Simulation summary

Q: What does PBE+D3(BJ) give for the (0 0 1) surface plane of GeO2 (germania) (space group I41/amd, tetragonal) (thickness t = 13.7 Å) (remark: doubtful: it includes the strain energy of another functional's geometry)?
A: The surface energy is 1.93 J/m².

Q: What does DFT-PBE give for the (1 1 0) surface plane of RuSiV (space group F-43m, cubic) (thickness t = 8.0 Å) (remark: doubtful: it includes the strain energy of another functional's geometry)?
A: The surface energy is 1.98 J/m².

Q: What does DFT (LDA) give for the (1 0 0) surface plane of TiSi (titanium monosilicide) (space group Cmmm, orthorhombic) (thickness t = 9.0 Å) (remark: doubtful: it includes the strain energy of another functional's geometry)?
A: The surface energy is 1.94 J/m².

Q: What does PBE+D3(BJ) give for the (1 0 0) surface plane of Cd3SeTe2 (space group I-4m2, tetragonal) (thickness t = 9.0 Å)?
A: The electron affinity is 3.97 eV.

Q: What does DFT-PBEsol give for AlCu2Ni (space group F-43m, cubic)?
A: The density of states within about 0.4 eV of the Fermi level is 0.406 states/eV per atom.

Q: What does PW91 give for Ba2ZrMnO6 (space group P4/mmm) (remark: not the ground state)?
A: The net magnetic moment is 0.30 μB per atom.

Task: estimate the DFT-PBEsol result for the (1 0 0) surface plane of AlIn4P4Sb (space group I-4, tetragonal) (thickness t = 9.3 Å).
Answer: surface energy 0.81 J/m²

Task: estimate the DFT (LDA) result for Zn2SeTe (space group Pmn21).
Answer: computed smallest direct gap 0.674 eV
Experimentally, ZnSe0.5Te0.5 (alloy, F-43m) has a band gap of 2.12 eV.

Q: What does revPBE give for P(Ge) in zinc-blende GeSi (1-in-16 replacement) (remark: doubtful: it includes the strain energy of another functional's geometry)?
A: The substitution energy is 0.59 eV.

Task: estimate the revPBE+D3(BJ) result for a sheet of Sb2Te3 (space group Pnma) (2 layers).
Answer: computed band gap 0.51 eV
As measured, Sb2Te3 (phase not stated) has a band gap of 0.3 eV (approximate value, p-type).

Task: estimate the DFT-PBEsol result for the (0 0 1) surface plane of HfTiO4 (hafnium titanate) (space group P-421m, tetragonal) (thickness t = 12.3 Å).
Answer: ionization potential 5.39 eV

Q: What does PBE+D3(BJ) give for AsBrV (space group P3m1, trigonal)?
A: The lattice constant a is 3.347 Å, the lattice constant c is 6.029 Å, the density is 5.841 g/cm³, the mean distance to the nearest neighbour is 2.505 Å and the mean spacing of the layers is 6.029 Å.